According to DFT-r2SCAN, InGaN2 (space group P3m1) has a hole conductivity effective mass (directional harmonic mean) of 0.242 m₀.
At the DFT-PBEsol level, Ge3 Pb1 Si2 (space group P3m1) shows an average DOS within approximately ±0.2 eV of the Fermi level of 0.162 states/eV per atom.
At the DFT-HSE06 level, cubic cesium lead bromide (space group Pm-3m) shows a theoretical band gap of 2.12 eV.
At the PBE0 level, Cd1 O5 Sn2 (space group Cmcm) (-1.5% equibiaxial strain in (001)) shows a theoretical E<sub>g</sub> (direct) of 2.846 eV.